| Compound | Space group | Case | Theory | Result | expt. |
|---|---|---|---|---|---|
| Ir₇Pt | Fm3̄m | - | r²SCAN | shear modulus 213 GPa; Young's modulus 535 GPa | - |
| V₂Mo₁₃ | P1̄ | (100) surface plane | r²SCAN | surface energy 3.35 J/m² | - |
| bcc magnesium metal | - | (001) surface plane | r²SCAN | work function 3.45 eV | Mg (P63/mmc): work function = 3.7 eV (photoelectric) |
| Gd3InSi | Cmmm | (130) surface | r²SCAN | work function 3.03 eV | - |